In3Ga3Se4Te2 [Cm] was studied in rVV10, where its formation enthalpy equals -0.44 eV atom⁻¹.
KMn2Cl7 [Cmmm] was studied in DFT-LDA (remark: not the ground state; doubtful: it includes the strain energy of another functional's geometry), where its formation enthalpy equals -1.37 eV atom⁻¹.
Within BEEF-vdW, Pd3Te2 [Cmcm] is found to have a formation enthalpy of -0.31 eV atom⁻¹.
Within PET-OMat-S (machine-learned potential), SrCa6 [R-3] is found to have a formation enthalpy of 0.03 eV atom⁻¹.